Computed values

CaY$_3$ (space group P-6m2) by DFT-r2SCAN => crystal density 3.61 g/cm³, formation energy with respect to competing phases 39 meV/atom, cohesive energy per atom 3.57 eV per atom, total DOS at the Fermi energy 0.72 per eV per atom